First-principles data

* N at the coincidence interface of Ru(0001) with N-terminated TiN(111), on the highest-compression Ru site, 1 solute per 1.01 nm², 16:13 surface-cell ratio, 13.9° in-plane rotation, TiN under 0.3% and 0.3% strain: r²SCAN (remark: not checked against measurements; an idealized interface, with no sites tried inside the TiN) E_seg vs. interstitial solute in bulk Ru (E_seg < 0: segregation favored) -0.41 eV